Ni-doped Σ9 (114)[1-10] symmetric tilt grain boundary in bcc W, one impurity atom per 0.85 nm²; RPBE (remark: the same calculation in r2SCAN missed its lab check); E_seg at the most favorable segregation site, relative to a substitutional site in bulk W (negative if bound) -1.44 eV